| crystal | symmetry | functional | result |
|---|---|---|---|
| InF4 (indium fluoride) | C2/m, monoclinic | r2SCAN+rVV10 | In 5s orbital occupancy per atom 0.4; normalized first moment of the occupied In 5s projected density of states about the VBM -4.36 eV; In 5p orbital occupancy per atom 0.5; normalized first moment of the occupied In 5p projected density of states about the VBM -2.77 eV; F 2p orbital occupancy per atom 5.4; normalized first moment of the occupied F 2p projected density of states about the VBM -1.99 eV |
| Rh2HfIn intermetallic | I4/mmm, tetragonal | r2SCAN | D(E_F) 0.28 per eV per atom |